When the first intermediate in the aqueous oxidation of the Ge-H bond of GeF3-H by H2O2 (3 further explicit waters, etchant at 1 mol/L, multistep oxidation; at this point: adduct) is calculated with ωB97M-V/SMD//B3LYP-D4, the Wiberg bond index of the Ge–H bond to the leaving group is 0.84, the net atomic charge of the germanium centre from intrinsic atomic orbitals is 1.57 e and the leaving-hydrogen IAO charge is -0.14 e.

When the second transition state in the aqueous cleavage of the Ge-H bond of GeF3-H by HF2⁻ (3 further explicit waters, etchant at 1 mol/L, associative path; at this point: Ge-F forms and H transfer) is calculated with ωB97M-V/SMD//B3LYP-D4, the Wiberg bond index of the Ge–H bond to the leaving group is 0.86, the net atomic charge of the germanium centre from intrinsic atomic orbitals is 1.62 e, the leaving-hydrogen IAO charge is -0.13 e and the bond order (Wiberg) of the nascent Ge–F bond is 0.10.

We ran ωB97M-V/SMD//B3LYP-D4 on the second transition state in the aqueous cleavage of the Ge-H bond of Ge(OH)3-H by HF2⁻ (3 further explicit waters, etchant at 1 mol/L, associative path; at this point: Ge-H breaks and H transfer) and found that its Wiberg bond index of the Ge–H bond to the leaving group is 0.30, its net atomic charge of the germanium centre from intrinsic atomic orbitals is 1.69 e and its leaving-hydrogen IAO charge is -0.23 e.

We ran ωB97M-V/SMD//B3LYP-D4 on the intermediate in the aqueous cleavage of the Ge-H bond of Ge(SiH3)2(OH)-H (a cluster model of SiGe) by HF (3 further explicit waters, etchant at 1 mol/L, associative path; at this point: adduct) and found that its Wiberg bond index of the Ge–H bond to the leaving group is 0.94, its net atomic charge of the germanium centre from intrinsic atomic orbitals is 0.50 e, its leaving-hydrogen IAO charge is -0.08 e and its Wiberg bond order (WBO) of the new germanium–fluorine bond is 0.47.